Relaxed structures from a DFT study of these cases:
- a 2-atom Ag cluster on monolayer MoSe2
- a single Ag adatom on monolayer MoSe2
- a 3-atom Ag cluster on monolayer MoSe2
- a 4-atom Ag cluster on monolayer MoSe2
- a 5-atom Ag cluster on monolayer MoSe2
- a 6-atom Ag cluster on monolayer MoSe2

They can include metastable forms and reference structures, such as a clean host or a free molecule. Learned potentials proposed many of the starting structures, and made any amorphous part.

A slab (Ag3Mo16Se32, net moment 0.8 μB), relaxed in rev-vdW-DF2:
51
Lattice="13.2148 0 0 6.6074 11.4444 0 0 0 21.7994" pbc="T T F"
Se 1.651 0.941 1.976
Se 4.957 0.948 1.983
Se 8.258 0.942 1.975
Se 11.564 0.96 1.987
Se 3.311 3.818 1.966
Se 6.601 3.818 1.967
Se 9.918 3.819 1.994
Se 13.209 3.819 1.992
Se 4.956 6.682 1.986
Se 8.266 6.681 1.986
Se 11.562 6.684 1.967
Se 14.86 6.681 1.985
Se 6.61 9.538 1.989
Se 9.917 9.535 1.993
Se 13.209 9.536 1.993
Se 16.516 9.537 1.987
Mo 8.239 2.849 3.634
Mo 1.672 2.85 3.633
Mo 4.956 2.863 3.647
Mo 3.303 0.002 3.659
Mo 6.609 0.002 3.661
Mo 9.911 0.002 3.657
Mo 13.214 0.002 3.66
Mo 11.564 2.85 3.677
Mo 3.301 5.716 3.651
Mo 6.61 5.716 3.651
Mo 9.934 5.743 3.656
Mo 13.192 5.742 3.653
Mo 8.262 8.586 3.663
Mo 11.563 8.572 3.664
Mo 14.864 8.586 3.663
Mo 18.17 8.59 3.66
Se 11.559 0.942 5.344
Se 1.65 0.964 5.337
Se 4.955 0.96 5.327
Se 8.263 0.964 5.337
Se 3.307 3.811 5.321
Se 6.604 3.811 5.321
Se 9.877 3.811 5.318
Se 13.25 3.812 5.314
Se 4.955 6.673 5.321
Se 8.261 6.674 5.329
Se 14.863 6.673 5.328
Se 6.609 9.537 5.337
Se 9.913 9.54 5.337
Se 13.213 9.54 5.337
Se 16.517 9.539 5.335
Se 11.563 6.659 5.375
Ag 11.57 5.04 7.724
Ag 10.324 2.574 7.845
Ag 12.966 2.668 7.933

A slab (Ag3Mo16Se32, net moment 1 μB), relaxed in PBEsol:
51
Lattice="13.0708 0 0 6.5354 11.3196 0 0 0 21.5617" pbc="T T F"
Se 1.643 0.938 1.933
Se 14.705 6.606 1.947
Se 13.07 9.433 1.95
Se 16.337 9.431 1.947
Se 4.899 0.937 1.958
Se 8.166 0.949 1.954
Se 11.439 0.94 1.953
Se 3.267 3.769 1.952
Se 6.535 3.769 1.957
Se 9.8 3.776 1.953
Se 13.075 3.774 1.954
Se 4.906 6.601 1.953
Se 8.173 6.606 1.958
Se 11.43 6.603 1.953
Se 6.539 9.435 1.951
Se 9.807 9.438 1.959
Mo 0.022 0.01 3.607
Mo 3.26 0.004 3.624
Mo 1.636 2.805 3.607
Mo 4.899 2.825 3.619
Mo 8.169 2.831 3.624
Mo 11.431 2.833 3.612
Mo 6.539 5.657 3.619
Mo 9.804 5.66 3.624
Mo 13.072 5.672 3.613
Mo 16.336 5.663 3.613
Mo 8.172 8.495 3.619
Mo 11.443 8.489 3.618
Mo 14.706 8.489 3.613
Mo 17.968 8.491 3.613
Mo 13.073 11.315 3.618
Mo 16.33 11.311 3.613
Se 4.907 0.941 5.284
Se 8.169 0.938 5.284
Se 11.435 0.937 5.282
Se 1.616 0.952 5.304
Se 3.261 3.771 5.274
Se 6.525 3.772 5.286
Se 9.804 3.775 5.29
Se 13.074 3.78 5.281
Se 4.902 6.603 5.277
Se 8.165 6.612 5.286
Se 11.441 6.605 5.286
Se 14.707 6.608 5.278
Se 6.534 9.441 5.275
Se 9.808 9.43 5.284
Se 13.076 9.43 5.282
Se 16.336 9.428 5.279
Ag 13.421 1.643 7.508
Ag 11.092 3.109 7.467
Ag 12.217 2.388 9.709

A slab (Ag3Mo16Se32, net moment 0.9 μB), relaxed in rev-vdW-DF2:
51
Lattice="13.2148 0 0 6.6074 11.4444 0 0 0 21.7994" pbc="T T F"
Se 1.659 0.949 1.964
Se 11.565 0.946 1.98
Se 4.956 0.951 1.989
Se 8.255 0.957 1.984
Se 3.304 3.811 1.984
Se 6.606 3.812 1.989
Se 9.905 3.819 1.981
Se 13.223 3.817 1.981
Se 4.959 6.673 1.987
Se 8.26 6.679 1.989
Se 11.557 6.679 1.982
Se 14.869 6.679 1.978
Se 6.61 9.538 1.984
Se 9.914 9.538 1.99
Se 13.213 9.538 1.984
Se 16.518 9.534 1.978
Mo 0.021 0.01 3.648
Mo 1.654 2.837 3.648
Mo 11.558 2.864 3.644
Mo 13.216 5.736 3.649
Mo 3.298 0.003 3.659
Mo 4.953 2.857 3.662
Mo 8.259 2.861 3.662
Mo 6.61 5.72 3.662
Mo 9.912 5.723 3.662
Mo 16.515 5.724 3.656
Mo 8.261 8.587 3.662
Mo 11.568 8.583 3.661
Mo 14.868 8.583 3.654
Mo 18.166 8.584 3.656
Mo 13.217 11.44 3.66
Mo 16.509 11.435 3.65
Se 11.558 0.95 5.322
Se 1.638 0.961 5.35
Se 4.956 0.951 5.335
Se 8.261 0.95 5.334
Se 3.296 3.812 5.326
Se 6.601 3.813 5.338
Se 9.917 3.814 5.332
Se 13.215 3.823 5.322
Se 4.955 6.676 5.329
Se 8.257 6.681 5.337
Se 11.567 6.675 5.335
Se 14.867 6.68 5.328
Se 6.606 9.545 5.327
Se 9.914 9.537 5.335
Se 13.22 9.534 5.333
Se 16.515 9.534 5.329
Ag 13.586 1.666 7.633
Ag 11.188 3.166 7.605
Ag 12.352 2.421 9.865

A slab (Ag4Mo16Se32), relaxed in r2SCAN+rVV10:
52
Lattice="13.2152 0 0 6.6076 11.4447 0 0 0 21.8" pbc="T T F"
Se 8.265 0.947 2
Se 1.65 0.955 2.01
Se 4.955 0.959 1.996
Se 11.562 0.952 2.009
Se 3.302 3.814 1.987
Se 6.614 3.811 1.993
Se 9.915 3.815 2
Se 13.213 3.811 1.999
Se 4.969 6.68 1.976
Se 8.266 6.676 1.995
Se 11.56 6.683 1.993
Se 14.866 6.673 1.994
Se 6.602 9.538 2.013
Se 9.91 9.538 2.005
Se 13.207 9.536 1.986
Se 16.522 9.537 2.024
Mo 6.602 0 3.645
Mo 3.328 5.722 3.63
Mo 6.612 5.718 3.643
Mo 13.2 5.72 3.649
Mo 3.307 0.002 3.661
Mo 9.91 0.013 3.672
Mo 13.212 0.003 3.667
Mo 4.954 2.869 3.651
Mo 8.26 2.856 3.652
Mo 11.563 2.861 3.661
Mo 14.868 2.871 3.658
Mo 9.913 5.724 3.652
Mo 4.957 8.559 3.664
Mo 8.259 8.578 3.66
Mo 11.565 8.584 3.661
Mo 14.843 8.584 3.656
Se 1.657 0.962 5.316
Se 4.957 0.964 5.314
Se 8.249 0.959 5.317
Se 11.568 0.963 5.327
Se 3.311 3.837 5.317
Se 6.612 3.814 5.307
Se 9.909 3.816 5.312
Se 13.215 3.818 5.317
Se 4.963 6.651 5.312
Se 8.261 6.669 5.313
Se 11.576 6.682 5.336
Se 14.86 6.655 5.304
Se 6.608 9.532 5.316
Se 9.91 9.538 5.321
Se 13.204 9.539 5.318
Se 16.51 9.535 5.328
Ag 13.053 7.822 7.632
Ag 15.714 8.518 7.614
Ag 3.921 6.164 7.766
Ag 14.9 6.579 9.187

A slab (Ag4Mo16Se32), relaxed in r2SCAN+rVV10:
52
Lattice="13.2152 0 0 6.6076 11.4447 0 0 0 21.8" pbc="T T F"
Se 1.65 0.958 2
Se 4.956 0.951 1.995
Se 8.264 0.958 2.002
Se 11.562 0.952 2.001
Se 3.297 3.816 1.992
Se 6.616 3.814 1.999
Se 9.914 3.812 2.003
Se 13.213 3.813 2.001
Se 4.956 6.675 1.998
Se 8.262 6.678 1.991
Se 11.563 6.668 2.004
Se 14.864 6.678 1.993
Se 6.616 9.54 1.999
Se 9.91 9.534 2.003
Se 13.217 9.535 2.003
Se 16.513 9.539 1.998
Mo 4.952 2.867 3.634
Mo 6.619 5.723 3.65
Mo 16.506 5.719 3.649
Mo 18.171 8.598 3.65
Mo 0 0.002 3.656
Mo 3.302 0.001 3.655
Mo 6.609 0.001 3.656
Mo 8.265 2.86 3.664
Mo 11.563 2.855 3.658
Mo 14.863 2.862 3.659
Mo 9.906 5.717 3.656
Mo 13.219 5.716 3.656
Mo 8.258 8.579 3.66
Mo 11.563 8.579 3.659
Mo 14.868 8.581 3.659
Mo 16.517 11.443 3.658
Se 8.259 0.95 5.317
Se 1.653 0.953 5.314
Se 4.955 0.962 5.3
Se 11.562 0.952 5.317
Se 3.315 3.816 5.322
Se 6.593 3.817 5.319
Se 9.918 3.809 5.322
Se 13.213 3.81 5.321
Se 4.955 6.7 5.31
Se 8.252 6.672 5.323
Se 11.564 6.672 5.314
Se 14.875 6.669 5.324
Se 6.609 9.541 5.319
Se 9.914 9.539 5.317
Se 13.212 9.539 5.318
Se 16.517 9.539 5.319
Ag 5.038 4.691 7.501
Ag 15.954 6.171 7.79
Ag 7.21 6.358 7.817
Ag 4.954 6.623 9.267

A slab (Ag4Mo16Se32), relaxed in r2SCAN+rVV10:
52
Lattice="13.2152 0 0 6.6076 11.4447 0 0 0 21.8" pbc="T T F"
Se 1.657 0.958 1.986
Se 4.955 0.951 1.997
Se 8.261 0.951 1.998
Se 11.558 0.957 1.986
Se 3.307 3.816 1.992
Se 6.608 3.823 2
Se 9.907 3.815 1.991
Se 13.215 3.82 1.99
Se 4.966 6.676 2.028
Se 8.25 6.675 2.025
Se 11.565 6.678 1.997
Se 14.866 6.678 1.997
Se 6.606 9.539 1.984
Se 9.905 9.531 2.004
Se 13.215 9.536 2.005
Se 16.526 9.531 2.006
Mo 13.215 0.009 3.634
Mo 11.564 2.864 3.645
Mo 14.866 2.864 3.645
Mo 3.299 0 3.654
Mo 6.607 0.001 3.658
Mo 9.916 0 3.655
Mo 4.955 2.858 3.65
Mo 8.26 2.858 3.652
Mo 6.609 5.702 3.694
Mo 9.927 5.714 3.653
Mo 13.215 5.724 3.654
Mo 16.503 5.715 3.655
Mo 4.975 8.602 3.665
Mo 8.241 8.602 3.661
Mo 11.563 8.58 3.66
Mo 14.867 8.579 3.661
Se 4.951 0.949 5.315
Se 8.264 0.95 5.315
Se 1.647 0.96 5.305
Se 11.569 0.961 5.306
Se 3.296 3.809 5.315
Se 6.608 3.782 5.315
Se 9.919 3.811 5.316
Se 13.215 3.812 5.305
Se 4.926 6.672 5.329
Se 8.291 6.675 5.327
Se 11.569 6.673 5.317
Se 14.86 6.673 5.318
Se 9.906 9.54 5.319
Se 13.215 9.539 5.316
Se 16.523 9.541 5.32
Se 6.609 9.571 5.311
Ag 6.715 4.315 8.01
Ag 5.352 6.655 7.993
Ag 7.979 6.699 8.032
Ag 6.63 9.041 8.002

A slab (Ag4Mo16Se32), relaxed in r2SCAN+rVV10:
52
Lattice="13.2152 0 0 6.6076 11.4447 0 0 0 21.8" pbc="T T F"
Se 4.961 0.939 1.977
Se 11.567 0.948 2.001
Se 1.653 0.954 2.026
Se 8.266 0.952 1.992
Se 3.302 3.819 1.993
Se 6.61 3.817 1.989
Se 9.904 3.817 1.995
Se 13.214 3.821 1.989
Se 4.958 6.68 1.999
Se 8.257 6.68 2.007
Se 11.562 6.679 2.003
Se 14.862 6.674 1.994
Se 6.607 9.54 2.01
Se 9.909 9.541 2.01
Se 13.218 9.531 1.995
Se 16.52 9.534 2
Mo 4.965 2.838 3.629
Mo 11.558 2.864 3.643
Mo 13.222 11.442 3.644
Mo 3.328 0.009 3.662
Mo 8.255 2.858 3.653
Mo 14.857 2.882 3.66
Mo 6.601 5.72 3.657
Mo 9.911 5.721 3.659
Mo 13.215 5.721 3.659
Mo 16.517 5.735 3.651
Mo 4.955 8.583 3.662
Mo 8.255 8.585 3.668
Mo 11.567 8.586 3.661
Mo 14.869 8.581 3.652
Mo 16.521 11.442 3.654
Mo 19.811 11.439 3.673
Se 1.652 0.962 5.327
Se 4.982 0.958 5.308
Se 8.262 0.952 5.311
Se 11.552 0.958 5.317
Se 3.317 3.83 5.307
Se 6.593 3.8 5.312
Se 9.905 3.811 5.311
Se 13.205 3.825 5.317
Se 4.954 6.674 5.318
Se 8.257 6.669 5.317
Se 11.561 6.678 5.321
Se 14.869 6.665 5.331
Se 6.601 9.53 5.326
Se 9.917 9.539 5.319
Se 13.223 9.539 5.313
Se 16.516 9.537 5.316
Ag 2.187 2.072 7.63
Ag 14.577 4.694 7.653
Ag 4.914 2.002 7.818
Ag 3.436 3.801 9.154

A slab (Ag4Mo16Se32), relaxed in r2SCAN+rVV10:
52
Lattice="13.2152 0 0 6.6076 11.4447 0 0 0 21.8" pbc="T T F"
Se 1.656 0.952 2.023
Se 4.95 0.951 2.011
Se 8.251 0.954 1.998
Se 11.56 0.951 1.993
Se 3.304 3.812 2.006
Se 6.605 3.809 2.008
Se 9.907 3.82 1.992
Se 13.223 3.829 1.977
Se 4.956 6.672 2
Se 8.264 6.668 2
Se 11.559 6.681 1.994
Se 14.87 6.68 1.993
Se 6.606 9.53 1.988
Se 9.916 9.545 2.004
Se 13.217 9.543 1.998
Se 16.524 9.534 1.99
Mo 11.574 2.884 3.629
Mo 13.214 5.731 3.646
Mo 8.262 8.58 3.646
Mo 14.871 8.585 3.65
Mo 16.505 11.435 3.647
Mo 6.605 0.001 3.663
Mo 4.955 2.855 3.668
Mo 8.266 2.857 3.658
Mo 14.849 2.876 3.654
Mo 6.61 5.722 3.66
Mo 9.919 5.72 3.659
Mo 16.516 5.725 3.658
Mo 4.958 8.583 3.656
Mo 11.568 8.586 3.655
Mo 6.599 11.423 3.655
Mo 9.921 11.438 3.679
Se 1.637 0.959 5.327
Se 4.964 0.953 5.33
Se 8.26 0.952 5.319
Se 11.542 0.953 5.298
Se 3.297 3.82 5.314
Se 6.614 3.816 5.318
Se 9.935 3.808 5.323
Se 13.201 3.834 5.309
Se 4.955 6.674 5.319
Se 8.262 6.674 5.314
Se 11.567 6.681 5.316
Se 14.866 6.683 5.312
Se 6.602 9.525 5.312
Se 9.916 9.523 5.321
Se 13.22 9.536 5.316
Se 16.527 9.54 5.326
Ag 13.542 1.08 7.611
Ag 11.815 3.225 7.668
Ag 18.578 10.262 7.683
Ag 11.413 1.012 9.15

A slab (Ag4Mo16Se32), relaxed in PBEsol:
52
Lattice="13.0708 0 0 6.5354 11.3196 0 0 0 21.5617" pbc="T T F"
Se 1.638 0.945 1.936
Se 4.901 0.942 1.949
Se 8.17 0.942 1.95
Se 11.432 0.945 1.936
Se 3.274 3.776 1.945
Se 9.796 3.775 1.944
Se 13.07 3.779 1.938
Se 11.436 6.605 1.948
Se 14.707 6.605 1.949
Se 6.535 9.432 1.944
Se 6.536 3.786 1.962
Se 4.917 6.601 1.99
Se 8.155 6.601 1.988
Se 9.794 9.425 1.957
Se 13.071 9.431 1.954
Se 16.348 9.424 1.958
Mo 3.263 -0.001 3.61
Mo 6.535 0 3.614
Mo 9.808 0 3.611
Mo 13.071 0.009 3.594
Mo 4.9 2.826 3.612
Mo 8.17 2.827 3.614
Mo 11.438 2.833 3.6
Mo 14.703 2.833 3.6
Mo 9.818 5.651 3.616
Mo 13.071 5.661 3.609
Mo 16.323 5.651 3.617
Mo 4.919 8.507 3.63
Mo 8.152 8.508 3.628
Mo 11.437 8.486 3.617
Mo 14.704 8.486 3.618
Mo 6.537 5.64 3.668
Se 4.896 0.937 5.277
Se 8.174 0.937 5.278
Se 1.63 0.952 5.267
Se 11.441 0.952 5.267
Se 6.536 3.734 5.291
Se 3.256 3.765 5.28
Se 9.814 3.767 5.281
Se 13.071 3.771 5.266
Se 4.866 6.602 5.305
Se 8.208 6.604 5.303
Se 11.446 6.601 5.28
Se 14.695 6.601 5.281
Se 9.801 9.438 5.284
Se 13.07 9.435 5.279
Se 16.339 9.438 5.284
Se 6.536 9.471 5.284
Ag 6.641 4.276 7.946
Ag 5.293 6.605 7.922
Ag 7.905 6.643 7.964
Ag 6.571 8.975 7.954

A slab (Ag4Mo16Se32), relaxed in rev-vdW-DF2:
52
Lattice="13.2148 0 0 6.6074 11.4444 0 0 0 21.7994" pbc="T T F"
Se 1.655 0.956 1.971
Se 4.955 0.952 1.982
Se 8.26 0.952 1.983
Se 11.559 0.956 1.971
Se 3.307 3.816 1.977
Se 6.608 3.824 1.988
Se 9.907 3.815 1.976
Se 13.215 3.82 1.974
Se 4.966 6.674 2.013
Se 8.249 6.674 2.01
Se 11.564 6.677 1.981
Se 14.866 6.677 1.982
Se 6.607 9.539 1.969
Se 9.906 9.532 1.986
Se 13.215 9.536 1.988
Se 16.524 9.531 1.988
Mo 13.215 0.006 3.638
Mo 11.564 2.863 3.645
Mo 14.865 2.863 3.645
Mo 3.3 0 3.653
Mo 6.607 0.001 3.657
Mo 9.915 0 3.653
Mo 4.954 2.859 3.652
Mo 8.26 2.859 3.654
Mo 6.609 5.703 3.696
Mo 9.926 5.714 3.654
Mo 13.215 5.723 3.654
Mo 16.503 5.714 3.657
Mo 4.972 8.601 3.663
Mo 8.243 8.601 3.66
Mo 11.562 8.58 3.659
Mo 14.867 8.58 3.66
Se 4.951 0.949 5.33
Se 8.264 0.95 5.33
Se 1.648 0.96 5.321
Se 11.567 0.96 5.321
Se 3.295 3.808 5.331
Se 6.608 3.784 5.335
Se 9.92 3.809 5.331
Se 13.214 3.812 5.321
Se 4.926 6.676 5.342
Se 8.292 6.678 5.339
Se 11.569 6.674 5.333
Se 14.859 6.674 5.333
Se 9.907 9.541 5.333
Se 13.214 9.539 5.331
Se 16.522 9.541 5.333
Se 6.608 9.567 5.328
Ag 5.356 6.729 8.033
Ag 6.716 4.355 8.104
Ag 8.006 6.761 8.085
Ag 6.657 9.135 8.16

A slab (Ag4Mo16Se32), relaxed in PBEsol:
52
Lattice="13.0708 0 0 6.5354 11.3196 0 0 0 21.5617" pbc="T T F"
Se 4.905 0.927 1.931
Se 8.175 0.943 1.945
Se 3.266 3.778 1.948
Se 6.538 3.776 1.942
Se 13.067 3.778 1.943
Se 14.699 6.601 1.946
Se 13.074 9.427 1.948
Se 1.634 0.942 1.981
Se 11.444 0.939 1.957
Se 9.797 3.773 1.95
Se 4.905 6.608 1.952
Se 8.166 6.606 1.96
Se 11.434 6.605 1.955
Se 6.536 9.44 1.964
Se 9.799 9.439 1.963
Se 16.339 9.429 1.952
Mo 3.291 0.009 3.624
Mo 4.912 2.807 3.588
Mo 8.164 2.826 3.613
Mo 11.432 2.833 3.607
Mo 14.693 2.851 3.619
Mo 6.528 5.656 3.617
Mo 9.802 5.657 3.618
Mo 13.07 5.657 3.617
Mo 16.335 5.674 3.61
Mo 4.902 8.491 3.621
Mo 8.165 8.491 3.627
Mo 11.441 8.492 3.617
Mo 14.705 8.485 3.612
Mo 13.078 11.317 3.604
Mo 16.34 11.316 3.612
Mo 19.596 11.315 3.638
Se 8.172 0.94 5.276
Se 11.422 0.947 5.285
Se 1.639 0.955 5.294
Se 4.93 0.952 5.276
Se 3.282 3.789 5.273
Se 6.518 3.754 5.283
Se 9.796 3.77 5.278
Se 13.065 3.786 5.285
Se 4.9 6.604 5.283
Se 8.167 6.596 5.282
Se 11.435 6.605 5.284
Se 14.704 6.589 5.298
Se 6.529 9.423 5.294
Se 9.809 9.432 5.283
Se 13.077 9.433 5.277
Se 16.335 9.432 5.28
Ag 2.237 2.071 7.538
Ag 14.441 4.658 7.57
Ag 4.959 2.166 7.682
Ag 3.402 3.787 9.126

A slab (Ag4Mo16Se32), relaxed in rev-vdW-DF2:
52
Lattice="13.2148 0 0 6.6074 11.4444 0 0 0 21.7994" pbc="T T F"
Se 4.961 0.942 1.965
Se 11.567 0.95 1.985
Se 1.652 0.953 2.01
Se 8.264 0.953 1.977
Se 3.304 3.818 1.981
Se 6.607 3.817 1.976
Se 9.906 3.816 1.98
Se 13.212 3.82 1.975
Se 4.955 6.679 1.985
Se 8.257 6.68 1.99
Se 11.561 6.678 1.985
Se 14.863 6.673 1.979
Se 6.606 9.539 1.994
Se 9.908 9.541 1.992
Se 13.217 9.532 1.979
Se 16.521 9.533 1.983
Mo 4.963 2.841 3.637
Mo 11.558 2.863 3.646
Mo 13.221 11.442 3.645
Mo 3.328 0.007 3.661
Mo 8.255 2.859 3.652
Mo 14.858 2.882 3.66
Mo 6.602 5.721 3.657
Mo 9.911 5.721 3.658
Mo 13.214 5.722 3.657
Mo 16.516 5.731 3.655
Mo 4.955 8.582 3.663
Mo 8.255 8.585 3.666
Mo 11.566 8.585 3.658
Mo 14.868 8.58 3.651
Mo 16.52 11.441 3.653
Mo 19.808 11.438 3.672
Se 1.654 0.961 5.333
Se 4.982 0.957 5.325
Se 8.262 0.952 5.326
Se 11.55 0.957 5.333
Se 3.315 3.826 5.325
Se 6.597 3.803 5.328
Se 9.905 3.812 5.328
Se 13.207 3.828 5.329
Se 4.954 6.673 5.336
Se 8.257 6.67 5.332
Se 11.561 6.678 5.334
Se 14.866 6.669 5.342
Se 6.601 9.529 5.342
Se 9.918 9.538 5.333
Se 13.221 9.537 5.328
Se 16.515 9.536 5.331
Ag 2.229 1.99 7.67
Ag 14.497 4.581 7.809
Ag 4.968 1.859 7.972
Ag 3.459 3.727 9.237

A slab (Ag5Mo16Se32, net moment 1 μB), relaxed in r2SCAN+rVV10:
53
Lattice="13.2152 0 0 6.6076 11.4447 0 0 0 21.8" pbc="T T F"
Se 1.65 0.95 1.996
Se 4.954 0.953 1.996
Se 8.261 0.956 1.995
Se 11.566 0.952 1.998
Se 3.303 3.812 1.991
Se 6.607 3.821 2.004
Se 9.913 3.819 2.003
Se 13.216 3.812 1.991
Se 4.964 6.676 2.008
Se 8.26 6.675 2.022
Se 11.556 6.676 2.008
Se 14.867 6.676 1.989
Se 6.614 9.536 2.004
Se 9.905 9.537 2.003
Se 13.214 9.541 1.997
Se 16.521 9.541 1.998
Mo 1.652 2.857 3.649
Mo 8.259 2.859 3.649
Mo 13.224 5.715 3.647
Mo 16.509 5.715 3.647
Mo 0.001 0 3.658
Mo 3.3 0.002 3.655
Mo 6.607 0.004 3.654
Mo 9.913 0.003 3.655
Mo 4.948 2.857 3.652
Mo 11.569 2.857 3.652
Mo 6.61 5.716 3.674
Mo 9.909 5.715 3.671
Mo 8.259 8.589 3.671
Mo 11.562 8.596 3.655
Mo 14.867 8.583 3.653
Mo 18.171 8.597 3.656
Se 1.652 0.957 5.313
Se 4.955 0.953 5.313
Se 8.26 0.958 5.314
Se 11.564 0.953 5.316
Se 3.298 3.811 5.311
Se 6.601 3.788 5.317
Se 9.919 3.789 5.318
Se 13.221 3.811 5.311
Se 4.936 6.683 5.296
Se 8.262 6.685 5.344
Se 11.583 6.682 5.296
Se 14.867 6.675 5.309
Se 6.603 9.544 5.326
Se 9.915 9.548 5.322
Se 13.22 9.544 5.312
Se 16.513 9.542 5.314
Ag 10.947 6.068 7.832
Ag 5.613 6.18 7.855
Ag 8.279 6.151 8.108
Ag 6.876 3.832 8.154
Ag 9.6 3.787 8.226

A slab (Ag5Mo16Se32, net moment 1 μB), relaxed in r2SCAN+rVV10:
53
Lattice="13.2152 0 0 6.6076 11.4447 0 0 0 21.8" pbc="T T F"
Se 1.652 0.956 1.977
Se 4.956 0.955 1.989
Se 8.262 0.956 2.008
Se 11.566 0.957 1.987
Se 3.305 3.827 1.998
Se 6.611 3.818 1.999
Se 9.906 3.82 1.998
Se 13.217 3.828 1.996
Se 4.963 6.675 2.009
Se 8.258 6.667 2.003
Se 11.56 6.676 2.004
Se 14.868 6.689 2.017
Se 6.609 9.527 1.993
Se 9.908 9.525 1.991
Se 13.219 9.531 2.013
Se 16.514 9.528 2.011
Mo 1.652 2.858 3.646
Mo 4.958 2.867 3.648
Mo 11.561 2.868 3.645
Mo 6.617 11.442 3.635
Mo 9.9 11.44 3.634
Mo 8.256 2.872 3.661
Mo 3.309 5.725 3.665
Mo 6.609 5.714 3.665
Mo 9.91 5.72 3.662
Mo 13.21 5.728 3.663
Mo 4.961 8.58 3.66
Mo 8.258 8.575 3.655
Mo 11.554 8.58 3.659
Mo 14.865 8.594 3.682
Mo 13.207 11.442 3.656
Mo 16.531 11.44 3.652
Se 1.653 0.952 5.301
Se 4.938 0.958 5.29
Se 8.265 0.96 5.321
Se 11.582 0.963 5.288
Se 3.301 3.809 5.313
Se 6.602 3.798 5.336
Se 9.916 3.807 5.326
Se 13.217 3.811 5.309
Se 4.96 6.673 5.325
Se 8.261 6.673 5.319
Se 11.559 6.674 5.321
Se 14.867 6.67 5.326
Se 6.617 9.541 5.309
Se 9.901 9.541 5.309
Se 13.2 9.546 5.333
Se 16.531 9.544 5.33
Ag 6.029 1.811 7.715
Ag 10.704 1.538 7.819
Ag 16.21 10.531 7.794
Ag 13.427 10.679 7.771
Ag 8.312 1.166 8.948

A slab (Ag5Mo16Se32, net moment 1 μB), relaxed in r2SCAN+rVV10:
53
Lattice="13.2152 0 0 6.6076 11.4447 0 0 0 21.8" pbc="T T F"
Se 1.651 0.939 1.988
Se 4.957 0.939 1.988
Se 11.559 0.949 2.001
Se 8.264 0.95 2.003
Se 3.305 3.82 1.974
Se 6.605 3.82 1.981
Se 9.911 3.821 1.998
Se 13.219 3.821 1.981
Se 4.96 6.683 2.002
Se 8.261 6.68 2.006
Se 11.562 6.68 2.008
Se 14.862 6.683 2.002
Se 6.61 9.537 2.011
Se 9.911 9.529 2.007
Se 13.213 9.538 2.01
Se 16.519 9.546 2.014
Mo 1.663 2.853 3.628
Mo 4.947 2.853 3.629
Mo 8.243 2.86 3.645
Mo 11.581 2.858 3.642
Mo 3.304 5.718 3.649
Mo 6.607 0.004 3.661
Mo 9.912 0.008 3.672
Mo 13.215 0.005 3.661
Mo 6.61 5.718 3.653
Mo 9.91 5.732 3.666
Mo 13.213 5.717 3.654
Mo 8.259 8.586 3.669
Mo 11.563 8.588 3.669
Mo 14.867 8.589 3.667
Mo 18.171 8.588 3.667
Mo 9.911 11.442 3.652
Se 1.657 0.96 5.31
Se 4.95 0.96 5.31
Se 8.248 0.972 5.333
Se 11.574 0.972 5.33
Se 3.304 3.807 5.296
Se 6.584 3.797 5.295
Se 9.914 3.801 5.312
Se 13.24 3.794 5.292
Se 4.952 6.67 5.313
Se 8.255 6.665 5.337
Se 11.565 6.669 5.335
Se 14.871 6.671 5.314
Se 6.605 9.545 5.324
Se 9.911 9.547 5.326
Se 13.217 9.545 5.325
Se 16.519 9.539 5.329
Ag 7.6 2.803 7.734
Ag 8.481 5.35 7.725
Ag 11.268 5.46 7.742
Ag 12.362 3.003 7.796
Ag 9.949 3.376 8.876

A slab (Ag5Mo16Se32, net moment 1 μB), relaxed in r2SCAN+rVV10:
53
Lattice="13.2152 0 0 6.6076 11.4447 0 0 0 21.8" pbc="T T F"
Se 1.644 0.957 1.989
Se 4.958 0.953 1.98
Se 8.267 0.951 2.001
Se 11.563 0.958 2.004
Se 3.297 3.821 1.99
Se 6.612 3.817 1.99
Se 9.912 3.818 2.001
Se 13.207 3.817 1.998
Se 4.956 6.678 2.009
Se 8.261 6.677 2.008
Se 11.561 6.67 1.997
Se 14.866 6.674 2.004
Se 6.598 9.537 2.006
Se 9.914 9.536 1.986
Se 13.224 9.532 1.998
Se 16.529 9.531 2.015
Mo 3.306 0.01 3.636
Mo 4.95 2.856 3.634
Mo 14.862 2.863 3.648
Mo 11.568 8.577 3.647
Mo 6.605 0.001 3.65
Mo 9.917 0.001 3.665
Mo 13.216 0.009 3.657
Mo 8.263 2.862 3.653
Mo 11.561 2.864 3.66
Mo 3.3 5.717 3.659
Mo 6.602 5.717 3.66
Mo 9.918 5.717 3.664
Mo 13.211 5.721 3.659
Mo 4.963 8.574 3.676
Mo 8.26 8.597 3.652
Mo 14.87 8.579 3.664
Se 1.658 0.962 5.309
Se 4.952 0.957 5.303
Se 8.255 0.953 5.315
Se 11.566 0.96 5.322
Se 3.3 3.804 5.308
Se 6.601 3.801 5.3
Se 9.898 3.818 5.337
Se 13.217 3.815 5.316
Se 4.955 6.659 5.338
Se 8.268 6.68 5.331
Se 11.561 6.682 5.327
Se 14.862 6.671 5.32
Se 6.614 9.545 5.325
Se 9.926 9.547 5.288
Se 13.213 9.539 5.313
Se 16.517 9.537 5.326
Ag 8.109 4.419 7.642
Ag 6.087 6.204 7.793
Ag 9.873 8.582 7.803
Ag 7.188 8.737 7.807
Ag 8.457 6.685 9.036
